Formula; System; Method; Remark; ²H quadrupole coupling constant C_Q [MHz]; Quadrupolar asymmetry parameter η_Q
amorphous InGaZnO4 of low density (5.24 g/cm³); "H atom (of a hydroxyl; nearest O at 0.975 and 2.36 Å; its O has Zn at 2.20 Å (which has 4 O), In at 2.21 Å (5 O), In at 2.26 Å (5 O)) at interstitial H (charge +1; as a hydroxyl; nearest metals Zn at 2.6 Å, In at 2.6 Å, In at 2.7 Å, Zn at 2.9 Å and Zn at 3.1 Å)"; r2SCAN meta-GGA; "such values missed their lab check, which had only other elements; a learned potential made the glass"; 0.274; 0.04